bcc Mo(211) under a thin melt-quenched TiN layer, layer of 44 atoms per nm², mean of 2 samples, 146 Å² surface cell
functional: r2SCAN
remark: a learned potential made the layer
d(Mo–N), mean over bonds between added atoms and substrate: 2.13 angstrom
d(Mo–Ti), mean over bonds between added atoms and substrate: 3.01 angstrom

N/bcc-Mo(100) (8.2 atoms nm⁻², randomly deposited, then annealed), mean over 2 configurations, 159 Å² surface unit cell
functional: r2SCAN
remark: the bare face reconstructs in this cell
d(Mo–N), mean over bonds between added atoms and substrate: 2.16 angstrom

melt-quenched Si3N4 thin film on bcc Mo(100), layer coverage 48 nm⁻², mean over 2 configurations, surface supercell area 159 Å²
functional: r2SCAN
remark: a learned potential made the layer; the bare face reconstructs in this cell
d(Mo–N), mean over bonds between added atoms and substrate: 2.21 angstrom
d(Mo–Si), mean over bonds between added atoms and substrate: 2.72 angstrom